W3MoS7Se [Pm, monoclinic], free-standing 2D crystal, thickness of 2 layers
functional: HSE06@PBE
remark: doubtful
electron affinity: 3.51 eV

(100) Cr2MnZnF8 surface [C2/m, monoclinic], film thickness 6.8 Å
functional: HISS
remark: not the ground state
electron affinity: 2.27 eV

Hf2SnSe6, neutral Se vacancy in a sheet, 36-atom cell
functional: r2SCAN
electron affinity: 5.34 eV

(111) vacancy-ordered double perovskite Cs2TeBr6 surface, film thickness 6.3 Å
functional: HSE06
electron affinity: 3.36 eV

(010) SrS3 surface [Aea2, orthorhombic], film thickness 8.1 Å
functional: PBEsol
electron affinity: 3.61 eV

(110) RbCl2F surface [P4/mmm, tetragonal], film thickness 16.8 Å
functional: r2SCAN+rVV10
electron affinity: 3.66 eV

Ba2MgBi2 [Cmc21], (110) surface, 9.6 Å film
functional: r2SCAN
electron affinity: 2.02 eV

(110) Ba4AsSe2 surface [Cmcm, orthorhombic], film thickness 8.7 Å
functional: HSE06
electron affinity: 1.90 eV

(001) ordered Sr0.8Ca0.2O surface [I4/m, tetragonal], film thickness 7.6 Å
functional: r2SCAN
electron affinity: 0.87 eV

RbHgTlCl6 [P312], (11-20) surface, 10.2 Å film
functional: HISS
electron affinity: 4.81 eV

(11-20) HgBiAs surface [P3m1, trigonal], film thickness 6.1 Å
functional: r2SCAN+SOC
electron affinity: 3.93 eV

(110) cubic K2GeF6 surface, film thickness 5.8 Å
functional: WC
electron affinity: 1.69 eV